{"formula": "CeSb3Se8Tl3", "sg": "R-3m", "xc": "r2SCAN+rVV10", "electrons per atom (filled shells, Sb 5s)": 1.9, "band centre from the valence band top (filled shells, Sb 5s) [eV]": -8.49, "electrons per atom (filled shells, Sb 5p)": 2.4, "electrons per atom (filled shells, Se 4p)": 4.5, "band centre from the valence band top (filled shells, Se 4p) [eV]": -2.69}
{"formula": "BaCu2Ge2O7", "sg": "Pnma", "xc": "r2SCAN+U", "electrons per atom (filled shells, Ge 4p)": 1.0, "band centre from the valence band top (filled shells, Ge 4p) [eV]": -4.37, "electrons per atom (filled shells, O 2p)": 5.1, "band centre from the valence band top (filled shells, O 2p) [eV]": -2.75}
{"formula": "AsC2SiV4", "sg": "P-6m2", "xc": "r2SCAN meta-GGA", "electrons per atom (filled shells, V 3d)": 3.9, "band centre from the Fermi level (filled shells, V 3d) [eV]": -2.94, "electrons per atom (filled shells, Si 3p)": 2.9, "band centre from the Fermi level (filled shells, Si 3p) [eV]": -3.78, "electrons per atom (filled shells, C 2p)": 3.3, "band centre from the Fermi level (filled shells, C 2p) [eV]": -4.66}
{"formula": "Cs2RaAm2O7 (cesium radium americium oxide)", "sg": "I4/mmm", "xc": "r2SCAN meta-GGA", "electrons per atom (filled shells, O 2p)": 4.8, "band centre from the valence band top (filled shells, O 2p) [eV]": -2.22}
{"formula": "β-MgAgSb", "sg": "P4/nmm", "xc": "r2SCAN meta-GGA", "electrons per atom (filled shells, Ag 4d)": 9.9, "band centre from the Fermi level (filled shells, Ag 4d) [eV]": -5.58, "electrons per atom (filled shells, Sb 5s)": 1.8, "band centre from the Fermi level (filled shells, Sb 5s) [eV]": -9.79, "electrons per atom (filled shells, Sb 5p)": 4.5, "band centre from the Fermi level (filled shells, Sb 5p) [eV]": -3.06}
{"formula": "ZnScInF6 (zinc scandium indium fluoride)", "sg": "P312", "xc": "r2SCAN meta-GGA", "electrons per atom (filled shells, Zn 3d)": 10, "band centre from the valence band top (filled shells, Zn 3d) [eV]": -4.66, "electrons per atom (filled shells, Sc 3d)": 1.0, "band centre from the valence band top (filled shells, Sc 3d) [eV]": -4.84, "electrons per atom (filled shells, In 5s)": 1.9, "band centre from the valence band top (filled shells, In 5s) [eV]": -0.80}
{"formula": "K2CdTe2 (potassium cadmium telluride)", "sg": "Ibam", "xc": "r2SCAN+rVV10", "electrons per atom (filled shells, Te 5p)": 5.2, "band centre from the valence band top (filled shells, Te 5p) [eV]": -1.09}
{"formula": "LiMgPtSn", "sg": "F-43m", "xc": "r2SCAN meta-GGA", "electrons per atom (filled shells, Pt 5d)": 9.3, "band centre from the Fermi level (filled shells, Pt 5d) [eV]": -3.62, "electrons per atom (filled shells, Sn 5s)": 1.5, "band centre from the Fermi level (filled shells, Sn 5s) [eV]": -8.16, "electrons per atom (filled shells, Sn 5p)": 3.6, "band centre from the Fermi level (filled shells, Sn 5p) [eV]": -3.35}
{"formula": "B2CoMnO5", "sg": "P-1", "xc": "r2SCAN+U", "electrons per atom (filled shells, Co 3d)": 7.2, "band centre from the valence band top (filled shells, Co 3d) [eV]": -2.86, "electrons per atom (filled shells, Mn 3d)": 5.2, "band centre from the valence band top (filled shells, Mn 3d) [eV]": -2.09, "electrons per atom (filled shells, B 2p)": 1.1, "band centre from the valence band top (filled shells, B 2p) [eV]": -6.04}
{"formula": "B4Ba2O11Sc2", "sg": "C2/c", "xc": "r2SCAN meta-GGA", "electrons per atom (filled shells, Ba 5p)": 5.9, "band centre from the valence band top (filled shells, Ba 5p) [eV]": -10.64, "electrons per atom (filled shells, Sc 3d)": 1.2, "band centre from the valence band top (filled shells, Sc 3d) [eV]": -3.33, "electrons per atom (filled shells, B 2p)": 1.0, "band centre from the valence band top (filled shells, B 2p) [eV]": -4.49}
{"formula": "Li2CaPaSe4", "sg": "I-4m2", "xc": "r2SCAN meta-GGA", "electrons per atom (filled shells, Pa 6d)": 2.5, "electrons per atom (filled shells, Pa 5f)": 1.9, "band centre from the valence band top (filled shells, Pa 5f) [eV]": -1.02, "electrons per atom (filled shells, Se 4p)": 4.9, "band centre from the valence band top (filled shells, Se 4p) [eV]": -2.95}
{"formula": "Y4Pt3Sn intermetallic", "sg": "Pmm2", "xc": "r2SCAN meta-GGA", "electrons per atom (filled shells, Sn 5p)": 3.1, "band centre from the Fermi level (filled shells, Sn 5p) [eV]": -2.40}